MnSn2O2Cl2, ultrathin sheet by GGA-PBEsol -> conduction band minimum below the vacuum level 3.7 eV
PbFAt, Sb substituting for Pb in a sheet, 1 in 8 by r²SCAN (remark: doubtful) -> conduction band minimum below the vacuum level 4.2 eV
Sc2O2ClBr (Pmm2), ultrathin sheet, 1 layer by r2SCAN+D3(BJ)-ATM (remark: doubtful) -> conduction band minimum below the vacuum level 3.9 eV
MgCdSeTe (R3m), (11-20) surface plane, 8.8 Å film by HSE06 -> conduction band minimum below the vacuum level 3.4 eV
Pb2SnSeTe2 (P3m1), (11-20) surface plane, 11.1 Å film by SCAN -> conduction band minimum below the vacuum level 4.0 eV
Cs2PdS2 (Immm), (010) surface plane, 14.7 Å film by mTASK -> conduction band minimum below the vacuum level 1.9 eV
Li2PbF6 (P-31m), (11-20) surface plane, 7.6 Å film by LDA -> conduction band minimum below the vacuum level 7.5 eV
As4S3Te3, Se substituting for Te (6-fold site) in a sheet, 1 in 6 by HSE06@PBE (remark: doubtful) -> conduction band minimum below the vacuum level 4.7 eV
ZrSn2SSe5 (Cm), ultrathin sheet, 2 layers by HSE06+D3 (remark: doubtful) -> conduction band minimum below the vacuum level 5.4 eV
Ta3TeI7 (P63mc), sheet, 2 layers by MGGAC (remark: doubtful) -> conduction band minimum below the vacuum level 5.5 eV
LiRhSe2 (P-3m1), (10-10) surface plane, 6.5 Å film by HSE06 -> conduction band minimum below the vacuum level 5.2 eV
MgZn2Se2Te (Cm), (010) surface plane, 6.2 Å film by MS0 -> conduction band minimum below the vacuum level 3.2 eV
YAsSe (Pnma), (010) surface plane, 3.9 Å film by GGA-PBEsol -> conduction band minimum below the vacuum level 5.0 eV
BaZnO2 (Pna21), (110) surface plane, 9.6 Å film by r2SCAN+D3(BJ) -> conduction band minimum below the vacuum level 0.9 eV
AuAlS2 (R-3m), (10-10) surface plane, 10.2 Å film by HSE06 -> conduction band minimum below the vacuum level 5.9 eV
ZnBi2F8 (C2/m), (010) surface plane, 3.7 Å film by GGA-PBEsol -> conduction band minimum below the vacuum level 3.5 eV
Cs2BaI4 (C2/m), (010) surface plane, 12.7 Å film by GGA-PBEsol -> conduction band minimum below the vacuum level 2.3 eV
Na2CdSTe (P3m1), (11-20) surface plane, 9.1 Å film by GGA-PBEsol -> conduction band minimum below the vacuum level 2.9 eV
SbSe2, sulfur at the selenium position (S_Se) (3-fold site) in a sheet, 1 in 48 by mBEEF -> conduction band minimum below the vacuum level 4.1 eV
FrInO2 (I-42d), (110) surface plane, 6.7 Å film by HSE06 -> conduction band minimum below the vacuum level 2.5 eV
TiGeO4 (I-4m2), (100) surface plane, 3.7 Å film by LDA -> conduction band minimum below the vacuum level 4.9 eV
Mg2GeSiN4 (Pmn21), (110) surface plane, 8.4 Å film by GGA-PBEsol -> conduction band minimum below the vacuum level 2.8 eV
CsH2N (P21/m), (110) surface plane, 9.6 Å film by GGA-PBEsol -> conduction band minimum below the vacuum level 1.0 eV
Na3Bi (P-3c1), (10-10) surface, 13.5 Å film by r²SCAN -> conduction band minimum below the vacuum level 3.3 eV